Calculated properties

| formula | symmetry | theory | density of states within about 0.2 eV of the Fermi level [states/eV per atom] |
|---|---|---|---|
| OPdSc3 | I4/mcm, no. 140 | DFT (PBEsol) | 0.904 |